Computed values

compound  case  method  remark  result
non-crystalline HfO₂ with 6.7 surface OH groups per square nanometer  reaction O-H* + HfCl4 → O-HfCl3* + HCl at a full inhibitor layer of butanethiol (bound by BuSH + OH* → C4H9S* + H2O; 3.3 per nm²), less one molecule per cell,, 1.19 nm² supercell, gas pressure 10 Pa  transition-state theory on optB88-vdW//r2SCAN+rVV10  not checked against measurements; an unconfirmed saddle; one patch of a glass that a learned potential made; the separated products may be too high; with estimated vibrations  log10 of the net rate per site in s⁻¹ at 150 °C, for this reaction in the absence of competing ones 3.5; log10 of the net rate per site in s⁻¹ at 250 °C, for this reaction in the absence of competing ones 4.1; log10 of the net rate per site in s⁻¹ at 350 °C, for this reaction in the absence of competing ones 4.1
reaction C2H6* → 2 CH3* on Si-terminated C49-TiSi2(021) (axes a < c < b)  -  optB88-vdW//rev-vdW-DF2  not checked against measurements  ΔE_rxn (species adsorbed separately) -0.92 eV
H_i near the o-HfO₂(100)/a-SiO₂ interface  d = 0.8 Å from interface 2 into a-SiO₂, bonding: 1 O (q = +1), 2 Hf (q = -1)  HSE06 hybrid DFT  one site in one model; its depth differs with its charge  total spin magnetic moment (q = -1) 0.00 μ_B; H–Hf bond length, the shortest bond of the H atom, in charge state -1 1.954 Å; IAO charge on the hydrogen atom (q = -1) -0.24 e
[AsO₃(HO₂)]²⁻ dianion in the aqueous phase  tetrahedral, singlet, ligand bound by 1 O, protonated at O; ligand, in any protonation state: peroxide  B3LYP-D4/C-PCM with no outer waters  -  highest ν_harm 3253 1/cm